the Ba-Au-Zn compound Ba$_2$Au$_5$Zn$_5$ (Amm2) was studied in DFT-r2SCAN, where its optical reflectivity R at 450 nm equals 53 %, its optical reflectivity R at 550 nm equals 60 %, its optical reflectivity R at 633 nm equals 63 % and its optical reflectivity R at 650 nm equals 64 %.

Within DFT-r2SCAN, the Nb-Mo-Ir compound Nb$_2$MoIr (P4/mmm) is found to have a hyperbolic bandwidth of 0.00 eV and a mean interband ε″ (800–2500 nm) of 41.

Within r²SCAN shifted to the HSE06 gap, rubidium bismuth mercury fluoride (RbBiHgF$_6$) (P312) is found to have an ordinary refractive index at 589 nm of 1.61 and an index of refraction along c at a wavelength of 589 nm of 1.53.

zirconium disulfide (P2$_1$/m) was studied in DFT-r2SCAN, where its hole effective mass at 3° from the c* axis equals 0.56 m_0, its hole effective mass along [010] equals 0.70 m_0 and its hole effective mass at 3 degrees from the crystallographic a direction equals 1.1 m_0.